GeSi3 (Pmn21) ((010) in-plane biaxial strain of +3%) was studied in DFT (PBE), where its calculated band gap equals 0.4 eV.
Within DFT (PBE), V12AsP6 (P-6) is found to have a lattice constant a of 9.376 Å and a lattice constant c of 3.234 Å.
Sn2Ge2SeTe3 (Cm) (under uniaxial strain of +1.6% in the [001] direction) was studied in DFT-LDA, where its calculated band gap equals 0.4 eV.
AlB2N2Sb (Cm) was studied in revPBE+D3(BJ) (remark: doubtful: it relaxed to a cell whose proportions differ from the given one's by over 8%), where its formation energy equals -0.3 eV per atom.
Within DFT (PBE), B1 MgO is found to have an energy relative to the R-3m structure of -60.04 meV/atom.
CuGa4 (Im-3m) was studied in PET-OMat-S (machine-learned potential), where its shear modulus (Hill average) equals 19.76 GPa, its Young's modulus (Hill average) equals 53.38 GPa, its elastic constant C11 equals 81.67 GPa, its elastic constant C12 equals 48.61 GPa, its elastic constant C44 equals 22.26 GPa and its highest zone-centre vibration of the computed cell equals 249.2 cm⁻¹.
RhPt (R-3m) (shear strain of +1.12% between the [0001] and [11-20] directions) was studied in PET-OMat-S (machine-learned potential), where its energy relative to the unstrained cell equals 0.554 meV/atom and its shear stress equals 1.072 GPa.
MnVS4 (Cmmm) was studied in revPBE, where its net magnetic moment equals 0.3 μB per atom.
Within PBE+D3(BJ), HfZr3S2Se6 (Pm) (+1.5% uniaxial strain along [010]) is found to have an energy relative to the unstrained cell of 1.820 meV/atom and a uniaxial stress, positive in tension of 1.651 GPa.
Within GW (G₀W₀@PBE), 3R-MoS2 (R3m) (-3% biaxial strain in the (0001) plane) is found to have a calculated band gap of 1.3 eV.
Sc2O2S (P63/mmc) (under uniaxial strain of +1.5% in the [1-100] direction) was studied in DFT (PBE), where its hole mass (harmonic mean over directions) equals 0.816 m_e.
Within DFT (r2SCAN), Cs2Sn2Cl3Br3 (P4mm) (remark: doubtful: it includes the strain energy of another functional's geometry) is found to have an energy relative to the P-4m2 order of -1.196 meV/atom.
A two-dimensional crystal of WSSe (isotropic in-plane strain of +0.75%) was studied in DFT (PBEsol), where its energy relative to the unstrained cell equals 1.542 meV/atom and its mean in-plane stress, positive in tension equals 1.229 N/m.
cubic double perovskite Ba2YNbO6 (shear strain of +1.8% between the [110] and [001] directions) was studied in DFT (PBEsol), where its mean distance to the nearest neighbour equals 2.202 Å, its shortest distance from Ba to its first shell of neighbours equals 2.945 Å and its longest distance from Ba to its first shell of neighbours equals 3.008 Å.
Within DFT (PBE), AgCu7O4 (R-3m) is found to have a volume of 14 Å³ per atom.
Within DFT (PBEsol), TaNbCN (P3m1) is found to have a volume of 11 Å³ per atom.
Within DFT (PBEsol), InGaAlSb3 (P3m1) (under uniaxial strain of +1.2% in the [11-20] direction) is found to have a mean transverse strain of -0.359 %.
Within DFT (PBEsol), ilmenite CdSnO3 (R-3) is found to have a calculated smallest direct gap of 1.222 eV. As measured, it has a band gap of 3.07 eV (ilmenite).
Within DFT-LDA, HfZrO4 (Pmmn) (under uniaxial strain of -1% in the [100] direction) is found to have a mean electron effective mass of 0.85 electron masses.
Within DFT (PBE), Cd2MnSn2 (Imma) is found to have a largest spin moment on one atom of 3.390 μB.
A sheet of WMo2S4TeSe was studied in PBE0@PBE, where its calculated smallest direct gap equals 2.921 eV.
Ta5Al2C3 (R-3m) was studied in SevenNet-l3i5 (machine-learned potential), where its volume equals 14 Å³ per atom.
Within SevenNet-0 (machine-learned potential), RhNi3Al4 (P4/mmm) is found to have a shear modulus (Hill average) of 34.48 GPa, a Young's modulus (Hill average) of 96.89 GPa, an elastic constant C11 of 188.0 GPa, an elastic constant C12 of 156.4 GPa, an elastic constant C13 of 162.4 GPa and an elastic constant C33 of 195.6 GPa.
Lu2Zr2O7 pyrochlore was studied in DFT (PBE), where its calculated band gap equals 2.4 eV.